First-principles data

molybdenum diarsenide (space group I4/mmm) | PBE+D3(BJ) | energy of formation -0.1 eV/atom
Al3NP2 (space group P3m1) | MACE-MPA-0 (machine-learned potential) | energy of formation -0.6 eV/atom
Ta3VO10 (space group Pm) | PBE0 | computed band gap 3.6 eV
GdY4Zn5 (space group P4/mmm) | PBE+U | largest spin moment on one atom 7.060 μB